Computed values

Within ωB97X-D3(BJ), gaseous TaCl4(Me-amd)⁺ (doublet, cation of: tetrachloro(N,N'-dimethylacetamidinato)tantalum) is found to have a shortest Ta–Cl bond length (central atom to ligand) of 2.247 Å, a longest Ta–Cl distance from the central atom to a ligand of 2.304 Å, a shortest Ta–N bond length (central atom to ligand) of 2.266 Å, a longest Ta–N distance from the central atom to a ligand of 2.271 Å, a smallest ∠(Cl–Ta–Cl) of 95 degrees and a largest ∠Cl–Ta–Cl of 161 degrees.